DFT results

(110) 3C-silicon carbide surface, H-passivated thin film, t = 10.8 Å
functional: PBEsol+D3(BJ)
VBM depth below vacuum: 5.06 eV

ZrTi3 (P63/mmc), (0001) surface, 4.7 Å film
functional: DFT-PBEsol
surface energy σ: 1.81 J m⁻²

YGaO₃ (R32)
functional: DFT-PBEsol
relative permittivity εr (electronic contribution, averaged over directions): 4.436
isotropically averaged refractive index n(λ → ∞): 2.106
extraordinary minus ordinary refractive index: -0.080

CdZn7S8 (P3m1), Li substituting for Cd, 1 in 4
functional: DFT-r2SCAN
remark: doubtful: the moment doesn't fit the electron count, so bands are partly filled on this k-mesh
total magnetization of the cell: 0.555 μB
largest atomic spin magnetic moment: 0.074 μB

(112̄0) InGaS₃ surface (R3c), d_slab = 12.7 Å
functional: MACE-MPA-0+D3(BJ) (machine-learned potential)
surface energy σ: 0.42 J m⁻²

Cd3ZnTe3Se (R3m)
functional: DFT-PBE
isotropic aggregate VP: 3.310 km/s
polycrystalline transverse sound velocity: 1.677 km/s
Debye temperature from elastic wave velocities: 174.8 K

In3GaAs4 (Amm2)
functional: DFT-PBEsol
crystal density: 5.531 g/cc
mean distance to the closest neighbouring atom: 2.547 Å
cell length a: 4.226 Å
b lattice parameter: 8.467 Å
lattice parameter c: 11.98 Å
average distance between As and its 4 nearest neighbours: 2.593 Å

MoSTe (Cm), 2D sheet, 2L
functional: DFT (LDA)
cleavage energy Ecl: 0.26 J m⁻²